Calculated properties

formula & symmetry & theory & remark & energy of mixing from Au4Cu3In and Au4Cu3Ga in the I4/mmm structure [meV/atom] \\
\hline
Au8Cu6InGa & No. 65 & WC & doubtful: it includes the strain energy of another functional's geometry & 4.082 \\